| compound | space group | case | method | result |
|---|---|---|---|---|
| Mg1 Mn1 Zn1 | P4/nmm, No. 129 | - | HSE06 hybrid DFT | density of states within about 0.2 eV of the Fermi level 0.472 states/eV per atom |
| Re1 S8 Ti1 V2 | Pm, No. 6 | - | rVV10 | formation energy -0.99 eV/atom |
| O7 Ru2 Sr3 | I4/mmm, No. 139 | - | HSE06 hybrid DFT | calculated band gap 0.00 eV |
| Co10 Nb1 W1 | P312, No. 149 | - | SevenNet-0 (machine-learned potential) | shear modulus (Hill average) 64.40 GPa; Young's modulus (Hill average) 175.9 GPa; elastic constant C11 318.2 GPa; elastic constant C12 208.8 GPa; elastic constant C13 143.0 GPa; elastic constant C33 339.9 GPa |
| BaGdS2 | R-3m | -2.4% biaxial strain in the (0001) plane | SCAN+rVV10 | calculated band gap 0.00 eV |
| ordered GeSe0.6Te0.4 | C2/m, No. 12 | external pressure of 1.5 GPa | MN15 | calculated smallest direct gap 1.477 eV |
| Mo3 S8 V1 | P-6m2, No. 187 | - | r2SCAN+rVV10 | magnetic moment 0.08 μB/atom |
| Co3 Ge4 La2 Ru1 | P-4m2, No. 115 | - | r2SCAN meta-GGA | formation energy -0.58 eV/atom |